Computed values

- PdCoLaP2 (110) surface (space group P4/nmm), 8.2-Å-thick slab: GGA-PBEsol surface energy 1.44 J/m2
- ZnHg2MgTe4 (11-20) surface (space group R3m), 9.0-Å-thick slab: HLE16 electron affinity 4.97 eV
- CoMgLiNaF6 (space group R3): GGA-PBEsol formation energy -2.66 eV/atom
- zinc-blende GaN, Ir atom occupying a Ga lattice site (IrGa), 1/16 substitution: r²SCAN net spin moment of the cell 2 μB
- SrH2PbO2Br2 (010) surface (space group Cm), 6.0-Å-thick slab: TM electron affinity 2.05 eV
- Ti3In2, (10-11) film, about 8 Å thick ({411} on the underlying cubic axes), with Tl for the outermost In: GGA-PBEsol work function 4.19 eV
- SnSi4C5 (space group Cm), neutral vacant C site (VC) (site 3 of 5), 30-atom host supercell: LAK computed widest gap near the Fermi level 1.044 eV, computed gap between filled and empty levels 0.988 eV
- Mg6Pd5Sn (space group Immm), (001) surface, 13.3 Å film: r2SCAN+D3(BJ)-ATM (remark: doubtful) density of states within about 0.2 eV of the Fermi level 0.342 states/eV per atom
- In3MoZr4 (space group P4/mmm), neutral vacant In site (VIn) (13-fold site), 32-atom supercell, elemental reference states: HSE (remark: doubtful: it includes the strain energy of another functional's geometry) formation energy 1.77 eV
- Al3GaAs4 (space group I-42m), neutral vacant As site (VAs), 32-atom host supercell: TM (remark: doubtful: the moment doesn't fit the electron count, so bands are partly filled on this k-mesh) net spin moment of the cell 0.698 μB, largest spin moment on one atom 0.091 μB
- TaNb2Si2 (space group P4/mbm), (100) surface, 6.7 Å film: GGA-PBEsol density of states within about 0.2 eV of the Fermi level 0.991 states/eV per atom
- CuAuPt4 (space group P4/mmm): r²SCAN volume 15.0 Å³/atom
- NbPd2 (space group I4/mmm), (110) surface, 9.4 Å film: GGA-PBEsol surface energy 1.95 J/m2
- mitrofanovite Pt3Te4 (space group R-3m), Au substituting for Pt (next to 6 Te), 1 in 12: HISS density of states within about 0.4 eV of the Fermi level 0.280 states/eV per atom
- ZnCa2O3 (001) surface (space group Immm), 14.5-Å-thick slab: rigid-ion Morse (force field) surface energy 1.53 J/m2
- Hf3ScTe8 (space group C2/m), atomically thin sheet, 2L: r2SCAN+D3(BJ) (remark: doubtful) work function 5.52 eV